First-principles data

formula, symmetry, system, functional, remark, result
SiGe, No. 194, -, RPBE, -, density of states within about 0.2 eV of the Fermi energy 0.376 states/eV per atom; average band velocity magnitude at EF 11.44 10⁵ m/s; arithmetic mean of the Voigt and Reuss shear moduli 22.18 GPa; isotropic Young's modulus in the Voigt–Reuss–Hill (VRH) scheme 59.33 GPa; energy difference ΔE with respect to the P3m1 phase 348.4 meV atom⁻¹
RuNi, R-3m, -, DFT-LDA, -, density of states within about 0.2 eV of the Fermi energy 1.371 states/eV per atom; average band velocity magnitude at EF 3.603 10⁵ m/s
L12 Cu3Pd, No. 221, "(001) in-plane biaxial strain of +2%, no out-of-plane cell relaxation", WC+SOC, -, density of states within about 0.2 eV of the Fermi energy 0.388 states/eV per atom; average band velocity magnitude at EF 6.712 10⁵ m/s
delta′-NbN, P63/mmc, -0.8% biaxial strain in the (0001) plane, DFT (PBE), -, density of states within about 0.2 eV of the Fermi energy 0.198 states/eV per atom; average band velocity magnitude at EF 4.419 10⁵ m/s; ΔE vs. the undeformed cell 3.176 meV atom⁻¹; mean biaxial stress (tension positive) -5.877 GPa
RhNiMo6, No. 200, under biaxial strain of +2% in the (110) plane, DFT-LDA, -, density of states within about 0.2 eV of the Fermi energy 1.281 states/eV per atom
TaSi3C4, No. 8, under biaxial strain of +1% in the (100) plane, DFT (PBE), -, density of states within about 0.2 eV of the Fermi energy 0.202 states/eV per atom; ΔE vs. the undeformed cell 1.637 meV atom⁻¹; mean biaxial stress (tension positive) 3.317 GPa
Cr2SbTe, No. 187, under biaxial strain of -1.2% in the (0001) plane, AM05, -, density of states within about 0.2 eV of the Fermi energy 0.630 states/eV per atom; average band velocity magnitude at EF 3.951 10⁵ m/s; spin polarization ratio near the Fermi energy 25.97 %; largest local magnetic moment (spin contribution) 2.821 Bohr magnetons; ΔE vs. the undeformed cell 2.834 meV atom⁻¹; mean biaxial stress (tension positive) -1.948 GPa
CaBSnN, P4/nmm, -, DFT (PBEsol), -, density of states within about 0.2 eV of the Fermi energy 0.232 states/eV per atom
CaF2-type nickel disilicide, -, -, rSCAN, -, density of states within about 0.2 eV of the Fermi energy 0.273 states/eV per atom; average band velocity magnitude at EF 6.681 10⁵ m/s
SnSi2, I4/mmm, at 3 GPa, DFT (PBEsol), -, density of states within about 0.2 eV of the Fermi energy 0.450 states/eV per atom; average band velocity magnitude at EF 12.80 10⁵ m/s; enthalpy relative to the Imma phase 89.06 meV atom⁻¹
Ru2TaTi, No. 225, -, DFT-LDA, doubtful, density of states within about 0.2 eV of the Fermi energy 0.899 states/eV per atom
L12 Pt3Zn, Pm-3m, -, RPBE, -, density of states within about 0.2 eV of the Fermi energy 0.915 states/eV per atom
IrSi2, No. 225, +2.4% [001] uniaxial strain, WC, -, density of states within about 0.2 eV of the Fermi energy 0.341 states/eV per atom; average band velocity magnitude at EF 8.032 10⁵ m/s
CsCl-type ruthenium aluminide, -, under biaxial strain of +2.4% in the (001) plane, revTPSS, -, density of states within about 0.2 eV of the Fermi energy 0.794 states/eV per atom; average band velocity magnitude at EF 5.497 10⁵ m/s; ΔE vs. the undeformed cell 16.21 meV atom⁻¹; mean biaxial stress (tension positive) 7.961 GPa
Cr3S4, -, "two-dimensional structure, in the Cr3Se4 lattice", WC, -, density of states within about 0.2 eV of the Fermi energy 0.519 states/eV per atom; spin polarization ratio near the Fermi energy 91.24 %; largest local magnetic moment (spin contribution) 3.277 Bohr magnetons
W3V, No. 65, under biaxial strain of +2.4% in the (010) plane, r2SCAN+SOC, -, density of states within about 0.2 eV of the Fermi energy 0.462 states/eV per atom; average band velocity magnitude at EF 5.499 10⁵ m/s; ΔE vs. the undeformed cell 22.50 meV atom⁻¹; mean biaxial stress (tension positive) 9.632 GPa
NiC6, No. 191, -, r2SCAN+rVV10, -, density of states within about 0.2 eV of the Fermi energy 0.057 states/eV per atom
Al2RhLi, No. 225, -, r2SCAN meta-GGA, -, density of states within about 0.2 eV of the Fermi energy 0.351 states/eV per atom; average band velocity magnitude at EF 8.508 10⁵ m/s
MoZrN2, No. 166, pressure: 10 GPa, WC, -, density of states within about 0.2 eV of the Fermi energy 0.508 states/eV per atom; average band velocity magnitude at EF 5.052 10⁵ m/s
Ru9Rh, P-6m2, -1% biaxial strain in the (0001) plane, LAK, -, density of states within about 0.2 eV of the Fermi energy 0.808 states/eV per atom
AlCNi3, No. 221, under biaxial strain of -2.25% in the (001) plane, DFT (PBE), -, density of states within about 0.2 eV of the Fermi energy 0.415 states/eV per atom; ΔE vs. the undeformed cell 15.74 meV atom⁻¹; mean biaxial stress (tension positive) -10.66 GPa
4H-elemental silver, No. 194, initially P63/mmc, LDA (VWN), -, density of states within about 0.2 eV of the Fermi energy 0.272 states/eV per atom; average band velocity magnitude at EF 13.60 10⁵ m/s
MoWSe6, No. 123, -, DFT-LDA, doubtful, density of states within about 0.2 eV of the Fermi energy 0.686 states/eV per atom
NbZrN2, No. 187, -, DFT-LDA, -, density of states within about 0.2 eV of the Fermi energy 0.386 states/eV per atom; average band velocity magnitude at EF 4.224 10⁵ m/s